Simulation summary

orthorhombic Ta$_3$Pd$_2$Pt$_2$ (Cmmm) / r²SCAN / nearest-neighbour Pd–Pd distance: 2.60 Å / closest Pd–Pt contact distance: 2.70 Å / closest Ta–Pd contact distance: 2.76 Å / nearest-neighbour Ta–Ta distance: 2.78 Å